Calculated properties

Crystal & Symmetry & Case & experimental value & Theory & Remark & Mean electron mass [m_e] \\
\hline
Al2Si2SO5 & Cm, no. 8 & - & - & r2SCAN & doubtful & 1.16 \\
Na2LaYTe2S2 & P2/m & - & - & vdW-DF2 & doubtful & 0.60 \\
MgGeAsP & I212121, no. 24 & - & - & r2SCAN & - & 0.40 \\
RbGaPH & P3m1, no. 156 & - & - & r2SCAN+D3(BJ) & - & 0.17 \\
InGaAl6Sb8 & Cm, no. 8 & - & - & r2SCAN & - & 0.13 \\
MgPb4S4Se & Imm2, no. 44 & - & - & revTPSS & - & 0.21 \\
SiGeSb2Se6 & R3 & - & - & TASK & - & 0.21 \\
RhSbSe4 & C2/m, no. 12 & - & - & r2SCAN & - & 1.79 \\
BaPb3Se3S & I4/mmm, no. 139 & - & - & PBEsol & - & 0.16 \\
Fr2RbLuF6 & Fm-3m, no. 225 & - & - & r2SCAN+D3(BJ)-ATM & - & 0.41 \\
In2GaAl2BAs6 & Cm, no. 8 & - & - & r2SCAN & - & 0.09 \\
SiSe & Cmc21 & sheet, 1 layer & - & MVS & - & 0.34 \\
In2S2Se & R-3m, no. 166 & isolated sheet, 2 layers & - & r2SCAN+D4 & doubtful: the cells may differ in a second way, such as a distortion that only some of them made, so their differences needn't come from the stated change & 0.28 \\
FrSnAs & P63mc, no. 186 & - & - & r2SCAN+rVV10+SOC & - & 0.23 \\
CdHgV2O6 & P1 & - & - & rev-vdW-DF2 & doubtful & 0.70 \\
Mg2HgZnS4 & I-42m, no. 121 & - & - & PBEsol & - & 0.19 \\
InAlSe3 & R3m & sheet, 1 layer & - & LDA & - & 0.17 \\
Sc2BiSbSe6 & Cm, no. 8 & - & - & LDA & doubtful & 0.76 \\
Cu2C2N2SeS & Pm, no. 6 & - & - & HSE06 & - & 0.49 \\
Sn3SiO8 & P3 & - & - & PBEsol & - & 0.48 \\
ScSe2 & P-1 & sheet, 3 layers & - & r2SCAN+D3(BJ) & doubtful & 1.31 \\
Mg2HgZnSeS3 & Cm, no. 8 & - & - & HSE06 & - & 0.20 \\
CsRbInBr5 & Pmmm, no. 47 & - & - & PBEsol+D3 & - & 0.44 \\
CsSnSbBr6 & P312, no. 149 & - & - & PBEsol & - & 0.64 \\
In2Ga3P4As & Imm2 & - & - & r2SCAN & - & 0.09 \\
As2Se3 & P-3m1 & - & As2Se3 (phase not stated): electron mass = 0.36 m_e & r2SCAN+D3(BJ) & - & 0.14 \\
NaLiC2N2 & Pmc21, no. 26 & - & - & PBEsol & doubtful & 3.35 \\
Ir2Sb2TeS & P21, no. 4 & - & - & MS2 & doubtful & 0.87 \\
α-BaHfP2O8 & - & - & - & r2SCAN & - & 1.11 \\
KMnCl3 & P4/mbm, no. 127 & - & - & r2SCAN & not the ground state; doubtful & 1.32 \\
KBiSeTe & R3m, no. 160 & - & - & GAM & - & 0.17 \\
FrSnTe3 & P-1, no. 2 & - & - & HSE06 & doubtful & 0.78 \\